Simulation summary

## hexagonal Cu3Ag3Al2 (space group P-62m)
EAM (force field) results
lowest zone-center optical phonon frequency (negative if imaginary): 41.26 cm^-1

## tetragonal Cd4SnSe5 (space group I4/mmm), -1% uniaxial strain along [110]
PET-MAD-S 1.6 (machine-learned potential) results
lowest zone-center optical phonon frequency (negative if imaginary): 31.31 cm^-1

## YAuAgAl (space group F-43m)
WC results
V/N: 19.2 Å³ per atom

## B2 PdCu (space group Pm-3m)
r²SCAN results
bulk modulus B0: 174 GPa